When one N2 molecule in densified a-SiO2 (lowest-energy solute site in one amorphous cell, centred 2.83 Å from the nearest atom of the solute-free host, minimum solute–host separation r(N–O) = 2.70 Å) is calculated with r2SCAN+rVV10 (remark: not checked against measurements; the glass is a bond-switching model), the solution energy (from the free gas, negative if bound) is 0.03 eV and the zero-point correction to the solution energy is 0.04 eV.
When an O atom (bonded to 2 In and 2 Ga; 3.77 Å from the defect) at interstitial H (charge +1; as a hydroxyl; nearest metals Ga at 2.5 Å, Ga at 2.6 Å, Ga at 2.6 Å, In at 2.8 Å and In at 2.9 Å) in a-InGaO (In:Ga = 2:1) is calculated with HSE06 on r2SCAN geometries (remark: such values missed their lab check; a learned potential made the glass), the quadrupole coupling C_Q of ¹⁷O is -1.92 MHz.
When an intermediate of the gas-phase reaction HN(CH3)2 + SiCl(OSiH3)3 → HCl + Si(OSiH3)3(N(CH3)2) (singlet, whose only reacting bonds are the old H-N and the new Si-N; second reactant: a molecular model of a chloride; surface modeled: silica) is calculated with r2SCAN-D4//ωB97X-D3(BJ) (remark: not checked against measurements), the enthalpy at 298 K relative to the separated reactants is -20.1 kJ/mol.
When the reaction AsH3(g) + H* → AsH2* + H2(g) (exchange with a surface group; the two bonds swap partners) at a surface Si atom on Si(110) surface with H termination (1.25 nm² simulation cell) is calculated with transition-state theory on RPBE//r2SCAN+rVV10 (remark: not checked against measurements), the log10 of the rate of crossing the barrier in s⁻¹ (from the gas at 1 Torr, per free site, 400 °C) is -13.7, the log10 of the rate of crossing the barrier in s⁻¹ (from the gas at 1 Torr, per free site, 600 °C) is -9.8, the log10 of the rate of crossing the barrier in s⁻¹ (from the gas at 1 Torr, per free site, 800 °C) is -7.3 and the log10 of the rate of crossing the barrier in s⁻¹ (from the gas at 1 Torr, per free site, 1000 °C) is -5.5.
We ran r2SCAN on oxygen vacancy in amorphous In–Ga–Zn–O (In:Ga:Zn = 4:2:3) (168-atom model no. 2, EF = E_CBM, chemical potential from ½O2) (remark: a learned potential made the glass; not checked against measurements) and found that its lowest formation energy plus long-range migration barrier (charge +2) is 2.86 eV.
When a C atom (bonded to 3 H and Si; one of 3 alike) of intact adsorbed SiMe3F on bare Ru(0001) (coverage 0.99 per nm²) is calculated with r2SCAN ΔSCF on r2SCAN+rVV10 geometries (remark: not checked against measurements; at best metastable, as a reacted form is lower), the core-level C 1s binding-energy shift (relative to C bonded to 3 H and Si in gaseous SiMe3F, after adding the adsorbate-free surface's work function) is -0.98 eV, the initial-state part of the C 1s shift (relative to C bonded to 3 H and Si in gaseous SiMe3F, after adding the adsorbate-free surface's work function) is 1.00 eV and the final-state (screening) part of the C 1s shift (relative to C bonded to 3 H and Si in gaseous SiMe3F, after adding the adsorbate-free surface's work function) is -1.98 eV.
When an O atom (bonded to 3 In; 3.09 Å from the defect) at interstitial H (charge -1; as a hydroxyl; nearest metals Zn at 2.5 Å, In at 2.6 Å, In at 2.6 Å, Zn at 2.9 Å and Ga at 3.0 Å) in amorphous In-Ga-Zn oxide (In:Ga:Zn = 2:2:1) is calculated with r2SCAN (remark: such values missed their lab check; a learned potential made the glass; metals trap two of the electrons, and in HSE06 such forms are almost never as stable as charge +1; includes a lasting rearrangement of the glass), the quadrupole coupling C_Q of ¹⁷O is 4.95 MHz and the field-gradient asymmetry η is 0.69.
When an O vacancy with added 2 H near the interface of amorphous Al2O3 on β-Ga2O3(-201) (1.1 Å into the a-Al2O3 from interface 1) is calculated with TASK (remark: one site in one model; the passivant doesn't stay bonded at the defect; a nearby site is lower; a lower state of another sort isn't counted; includes a wider rearrangement of the stack; its depth differs with its charge; the same calculation in HSE06 missed its lab check), the transition level above valence band of β-Ga2O3 (+4/+2) is 1.00 eV.